Computed values

| Compound | Space group | Method | Result | observed |
|---|---|---|---|---|
| HfMoN2 | Pnma | r²SCAN | volumetric mass density 11.59 g/cm^3; decomposition energy ΔEd (compound minus competing phases) 17 meV atom⁻¹; cohesive energy Ec 6.65 eV per atom; DOS(EF) 0.25 per eV per atom | - |
| CuCd2AlSe2S2 | Cm | r²SCAN+rVV10 | volumetric mass density 4.60 g/cm^3; decomposition energy ΔEd (compound minus competing phases) 120 meV atom⁻¹; cohesive energy Ec 3.49 eV per atom | - |
| AcHgTl | P6_3mc | PBEsol | volumetric mass density 11.86 g/cm^3; decomposition energy ΔEd (compound minus competing phases) -24 meV atom⁻¹; DOS(EF) 0.10 per eV per atom | - |
| LuTaN2 | P6_3/mmc | r²SCAN | volumetric mass density 13.80 g/cm^3; decomposition energy ΔEd (compound minus competing phases) -13 meV atom⁻¹; cohesive energy Ec 7.19 eV per atom; DOS(EF) 0.01 per eV per atom | - |
| molybdenum phosphide | P-6m2 | r²SCAN | volumetric mass density 7.31 g/cm^3; decomposition energy ΔEd (compound minus competing phases) -114 meV atom⁻¹; cohesive energy Ec 5.22 eV per atom; DOS(EF) 0.37 per eV per atom | density 7.34 g/cm³ (hexagonal, 298 K) |
| InAlSeS2 | Cmc2_1 | r²SCAN+rVV10 | volumetric mass density 4.05 g/cm^3; decomposition energy ΔEd (compound minus competing phases) 29 meV atom⁻¹; cohesive energy Ec 4.00 eV per atom | - |
| Cu2CdO4 | I4_1/a | r²SCAN+U | volumetric mass density 6.75 g/cm^3; decomposition energy ΔEd (compound minus competing phases) -3 meV atom⁻¹ | - |
| Ca2LaRh | Cmcm | r²SCAN | volumetric mass density 4.19 g/cm^3; decomposition energy ΔEd (compound minus competing phases) -5 meV atom⁻¹; cohesive energy Ec 3.80 eV per atom; DOS(EF) 0.49 per eV per atom | - |
| Li2CdO2 | P-3m1 | r²SCAN | volumetric mass density 5.21 g/cm^3; decomposition energy ΔEd (compound minus competing phases) -1 meV atom⁻¹; cohesive energy Ec 3.67 eV per atom | - |
| BaMg2Bi2 | P-3m1 | r²SCAN+rVV10 | volumetric mass density 5.93 g/cm^3; decomposition energy ΔEd (compound minus competing phases) -98 meV atom⁻¹; cohesive energy Ec 2.98 eV per atom | density 5.95 g/cm³ (Al2CaSi2 type, X-ray density) |
| Pb4TiO6 | Cc | r²SCAN | volumetric mass density 7.72 g/cm^3; decomposition energy ΔEd (compound minus competing phases) 101 meV atom⁻¹; cohesive energy Ec 4.74 eV per atom | - |
| Y3Zr2N4 | C2/m | r²SCAN | volumetric mass density 6.13 g/cm^3; decomposition energy ΔEd (compound minus competing phases) 66 meV atom⁻¹; cohesive energy Ec 6.47 eV per atom; DOS(EF) 0.32 per eV per atom | - |